{"formula": "Ti2Al5Si", "sg": "P4/mmm", "xc": "r2SCAN", "E_form [eV atom⁻¹]": -0.42}
{"formula": "C5H8O4Se2", "sg": "P1", "xc": "r2SCAN+D4", "E_form [eV atom⁻¹]": -0.38}
{"formula": "LiVO2", "sg": "P63mc", "xc": "r2SCAN+U", "E_form [eV atom⁻¹]": -2.44}
{"formula": "KTl5S3", "sg": "Cm", "xc": "r2SCAN+rVV10", "E_form [eV atom⁻¹]": -0.57}
{"formula": "Ca3Zn7Si5", "sg": "I4mm", "xc": "r2SCAN", "E_form [eV atom⁻¹]": -0.32}
{"formula": "zinc-blende LiF", "sg": "F-43m", "xc": "r2SCAN+U", "E_form [eV atom⁻¹]": -3.14, "observed": "LiF (Fm-3m): formation enthalpy = -616 kJ/mol, or -3.192 eV/atom (298 K)"}
{"formula": "Cs4IO6(IO3)2", "sg": "R-3m", "xc": "r2SCAN", "E_form [eV atom⁻¹]": -0.81}
{"formula": "(ICl3O)(Cl2)", "sg": "Cm", "xc": "r2SCAN+D4", "E_form [eV atom⁻¹]": -0.16}
{"formula": "Na2Be2AsP", "sg": "P-6m2", "xc": "HSEsol", "E_form [eV atom⁻¹]": -0.50}
{"formula": "NiFeO(SO4)", "sg": "C2/c", "xc": "r2SCAN+U", "E_form [eV atom⁻¹]": -1.47}
{"formula": "KLiBe2As2", "sg": "P-3m1", "xc": "r2SCAN+rVV10", "E_form [eV atom⁻¹]": -0.54}
{"formula": "Y2FeSbO7", "sg": "Imma", "xc": "r2SCAN+U", "E_form [eV atom⁻¹]": -2.80}
{"formula": "Tl2LuCl5", "sg": "P21/m", "xc": "r2SCAN+rVV10", "E_form [eV atom⁻¹]": -1.93}
{"formula": "LuAgF4", "sg": "Pnma", "xc": "HSE06", "E_form [eV atom⁻¹]": -3.19}
{"formula": "FeBe5", "sg": "F-43m", "xc": "PBE", "E_form [eV atom⁻¹]": -0.09}
{"formula": "Ba2AlTaO6", "sg": "Fm-3m", "xc": "PBE", "E_form [eV atom⁻¹]": -2.99}
{"formula": "Ta2As", "sg": "P63/mmc", "xc": "r2SCAN+rVV10", "E_form [eV atom⁻¹]": -0.18}
{"formula": "CsLa2Br4Cl", "sg": "I4/mcm", "xc": "r2SCAN+rVV10", "E_form [eV atom⁻¹]": -2.15}
{"formula": "Sr2AlOsO6", "sg": "Fm-3m", "xc": "r2SCAN", "E_form [eV atom⁻¹]": -2.63}
{"formula": "RuIn3", "sg": "P42/mnm", "xc": "r2SCAN", "E_form [eV atom⁻¹]": -0.24}
{"formula": "Li2Pd3O7", "sg": "P-1", "xc": "r2SCAN", "E_form [eV atom⁻¹]": -0.91}
{"formula": "Cs3NiO2(O2)", "sg": "P1", "xc": "r2SCAN+U", "E_form [eV atom⁻¹]": -1.16}
{"formula": "LiGaGe", "sg": "F-43m", "xc": "PBE", "E_form [eV atom⁻¹]": -0.28}
{"formula": "Mg6Al2O9", "sg": "P-31m", "xc": "r2SCANh", "E_form [eV atom⁻¹]": -3.04}
{"formula": "Cs2InBi", "sg": "Pbcm", "xc": "r2SCAN", "E_form [eV atom⁻¹]": -0.47}
{"formula": "Na5Ge4Cl", "sg": "P-42m", "xc": "PBE", "E_form [eV atom⁻¹]": -0.36}
{"formula": "LuAuAl", "sg": "P-6m2", "xc": "r2SCAN", "E_form [eV atom⁻¹]": -0.80}
{"formula": "ThSbTe", "sg": "P4/nmm", "xc": "r2SCAN", "E_form [eV atom⁻¹]": -1.22}
{"formula": "RbLi3GeO4", "sg": "P-1", "xc": "r2SCAN", "E_form [eV atom⁻¹]": -2.02}
{"formula": "Ce3PaSc2", "sg": "I41/amd", "xc": "r2SCAN", "E_form [eV atom⁻¹]": 0.10}
{"formula": "Cs2ZnCl2F2", "sg": "Pnma", "xc": "r2SCAN+rVV10", "E_form [eV atom⁻¹]": -2.42}
{"formula": "Pd5CdSe", "sg": "P4/mmm", "xc": "r2SCAN", "E_form [eV atom⁻¹]": -0.32}